Ba₃S₂Te [P-3m1, no. 164], same cell size and shape as Pb₃S₂Te by DFT (PBEsol) => mean nearest-neighbor separation 3.005 angstrom, mean distance d_avg of the 6 nearest atoms from the Ba site 3.043 angstrom
ZrN (zirconium nitride) [P-62m, no. 189], same cell size and shape as ZrO by r2SCAN meta-GGA => mean nearest-neighbor separation 2.209 angstrom, mean distance d_avg of the 5 nearest atoms from the N site 2.241 angstrom
Mg2Cd3Se5 [I-4m2], +1% biaxial strain in the (001) plane, other dimensions held by r2SCAN meta-GGA => mean nearest-neighbor separation 2.626 angstrom, shortest Cd–X distance (X in the first shell) 2.668 angstrom, longest center-to-vertex distance in the Cd coordination polyhedron 2.672 angstrom
LaCu₂Zn₂ [I4/mmm, no. 139], +3% (110) biaxial strain, out-of-plane dimension fixed by r2SCAN meta-GGA => mean nearest-neighbor separation 2.679 angstrom, shortest Zn–X distance (X in the first shell) 2.557 angstrom, longest center-to-vertex distance in the Zn coordination polyhedron 2.557 angstrom
RuIn₃ [P4₂/mnm, no. 136], +2.4% (110) biaxial strain, out-of-plane dimension fixed by r2SCAN meta-GGA => mean nearest-neighbor separation 2.708 angstrom, shortest In–X distance (X in the first shell) 2.656 angstrom, longest center-to-vertex distance in the In coordination polyhedron 2.831 angstrom
α-SrSiO3 [C2/c], +1.6% biaxial strain in the (100) plane, other dimensions held by HSE06 hybrid DFT => mean nearest-neighbor separation 1.792 angstrom, shortest O–X distance (X in the first shell) 1.596 angstrom, longest center-to-vertex distance in the O coordination polyhedron 1.675 angstrom
Mo₃Pd [Pm-3n, no. 223], same cell size and shape as Nb₃Pd by r2SCAN meta-GGA => mean nearest-neighbor separation 2.664 angstrom, mean distance d_avg of the 14 nearest atoms from the Mo site 3.007 angstrom
hexagonal magnesium diboride, +4.5% [1-100]/[11-20] shear strain by r2SCAN meta-GGA => mean nearest-neighbor separation 1.991 angstrom, shortest Mg–X distance (X in the first shell) 2.465 angstrom, longest center-to-vertex distance in the Mg coordination polyhedron 2.532 angstrom
cubic diamond (carbon), +3% (110) biaxial strain, out-of-plane dimension fixed by r2SCAN meta-GGA => mean nearest-neighbor separation 1.557 angstrom, shortest C–X distance (X in the first shell) 1.557 angstrom, longest center-to-vertex distance in the C coordination polyhedron 1.588 angstrom
LaCoO₃ (lanthanum cobaltite) [Imma, no. 74], same cell size and shape as LaAlO₃ by DFT (PBEsol) => mean nearest-neighbor separation 2.004 angstrom, mean distance d_avg of the 6 nearest atoms from the Co site 1.909 angstrom
KNa₂ZnH₅ [Immm, no. 71], -1.5% (001) biaxial strain, out-of-plane dimension fixed by r2SCAN meta-GGA => mean nearest-neighbor separation 2.061 angstrom, shortest K–X distance (X in the first shell) 2.746 angstrom, longest center-to-vertex distance in the K coordination polyhedron 2.847 angstrom
scheelite strontium tungstate, under uniaxial strain of +1.6% in the [110] direction, other dimensions fixed by r2SCAN meta-GGA => mean nearest-neighbor separation 1.919 angstrom, shortest Sr–X distance (X in the first shell) 2.580 angstrom, longest center-to-vertex distance in the Sr coordination polyhedron 2.668 angstrom
Al4CO4 [Cmc21], +1% biaxial strain in the (001) plane, other dimensions held by r2SCAN meta-GGA => mean nearest-neighbor separation 1.809 angstrom, shortest C–X distance (X in the first shell) 1.911 angstrom, longest center-to-vertex distance in the C coordination polyhedron 1.969 angstrom
YAlSe₃ [R3m, no. 160], same cell size and shape as BiAlSe₃ by HSE06+D3 => mean nearest-neighbor separation 2.636 angstrom, mean distance d_avg of the 6 nearest atoms from the Y site 2.832 angstrom
wurtzite indium phosphide, under uniaxial strain of -2.4% in the [11-20] direction, other dimensions fixed by HSE06 hybrid DFT => mean nearest-neighbor separation 2.528 angstrom, shortest In–X distance (X in the first shell) 2.528 angstrom, longest center-to-vertex distance in the In coordination polyhedron 2.547 angstrom
ordered HgSe₀.₈Te₀.₂ [R3m, no. 160], under uniaxial strain of +2.4% in the [0001] direction, other dimensions fixed by r2SCAN meta-GGA => mean nearest-neighbor separation 2.713 angstrom, shortest Se–X distance (X in the first shell) 2.679 angstrom, longest center-to-vertex distance in the Se coordination polyhedron 2.719 angstrom
InGa₅P₆ [P31m, no. 157], same cell size and shape as InGa₅As₆ by r2SCAN meta-GGA => mean nearest-neighbor separation 2.464 angstrom, mean distance d_avg of the 4 nearest atoms from the P site 2.487 angstrom
BiGaF₆ [R-3, no. 148] by DFT (PBEsol) => mean nearest-neighbor separation 1.947 angstrom, c 14.43 angstrom, mean distance d_avg of the 6 nearest atoms from the Ga site 1.901 angstrom
scheelite yttrium niobate, +2.4% (001) biaxial strain, out-of-plane dimension fixed by r2SCAN meta-GGA => mean nearest-neighbor separation 1.966 angstrom, shortest Y–X distance (X in the first shell) 2.390 angstrom, longest center-to-vertex distance in the Y coordination polyhedron 2.410 angstrom
NbAuIn₂ [P4/mmm, no. 123], same cell size and shape as NbCuIn₂ by r2SCAN meta-GGA => mean nearest-neighbor separation 2.916 angstrom, mean distance d_avg of the 12 nearest atoms from the Au site 2.943 angstrom
Cr₃Mo₂WB₆ [C2, no. 5], same cell size and shape as Ta₃Mo₂WB₆ by r2SCAN meta-GGA => mean nearest-neighbor separation 2.101 angstrom, mean distance d_avg of the 7 nearest atoms from the Cr site 2.368 angstrom
ordered In₀.₂₅Ga₀.₇₅N [Amm2, no. 38], +2% (001) biaxial strain, out-of-plane dimension fixed by r2SCAN meta-GGA => mean nearest-neighbor separation 1.997 angstrom, shortest In–X distance (X in the first shell) 2.118 angstrom, longest center-to-vertex distance in the In coordination polyhedron 2.146 angstrom
Cs₂O₈IBr [I-4m2, no. 119], +1.5% (001) biaxial strain, out-of-plane dimension fixed by r2SCAN meta-GGA => mean nearest-neighbor separation 1.942 angstrom, shortest I–X distance (X in the first shell) 1.775 angstrom, longest center-to-vertex distance in the I coordination polyhedron 1.775 angstrom
YbNi2Si2 [I4/mmm], +1.5% biaxial strain in the (100) plane, other dimensions held by r2SCAN meta-GGA => mean nearest-neighbor separation 2.443 angstrom, shortest Yb–X distance (X in the first shell) 3.057 angstrom, longest center-to-vertex distance in the Yb coordination polyhedron 3.143 angstrom